formula	symmetry	case	method	remark	highest phonon wavenumber at q = 0 (without LO–TO splitting) [cm-1]	experiment
In4SnS3	I4/mmm	on the lattice of In4GeS3	DFT-PBEsol	without LO-TO splitting	224	-
PbWO3	Pm-3m	-	DFT (LDA)	without LO-TO splitting	621	-
IrNiCu	I4mm	-	DFT (r2SCAN)	without LO-TO splitting	262	-
magnesium selenate	I-4	-	HISS	without LO-TO splitting	1005	-
Ti2NbV2Fe	C2/m	under biaxial strain of -4.5% in the (100) plane, other dimensions fixed	DFT (r2SCAN)	without LO-TO splitting	441	-
Ni2Zn2Ge	P-3m1	-	HSEsol	without LO-TO splitting	275	-
SiS	Cmc21	+3% biaxial strain in the (010) plane, other dimensions held	DFT (LDA)	doubtful: the cell's symmetry or starting geometry may have kept it from a lower structure; without LO-TO splitting	567	-
NiCuAs2	P-3m1	-	hybrid DFT (HSE06)	without LO-TO splitting	258	-
Zr2S3Se	Pm	-	vdW-DF3-opt1	without LO-TO splitting	318	-
ZnSnCl6	R-3	-	DFT (r2SCAN)	without LO-TO splitting	314	-
elemental silicon-III	-	-2% biaxial strain parallel to (001)	DFT (r2SCAN)	without LO-TO splitting	482	unstrained Si (Fd-3m): highest zone-centre phonon 520 cm⁻¹ (Raman scattering)
YbIn2Sb2	P-3m1	on the lattice of YbCd2Sb2	DFT (r2SCAN)	without LO-TO splitting	142	-
Sc3N2	P-3m1	-	PET-OMat-S (machine-learned potential)	without LO-TO splitting	530	-
K2YBiS4	P2/m	+2.25% [100] uniaxial strain	PET-OMAD-S (machine-learned potential)	without LO-TO splitting	259	-
Ba2Bi2O7	Imma	-	DFT (r2SCAN)	without LO-TO splitting	635	-
vanadium aluminium carbide MAX phase	-	under biaxial strain of -1.5% in the (11-20) plane, other dimensions fixed	MACE-MPA-0 (machine-learned potential)	without LO-TO splitting	545	-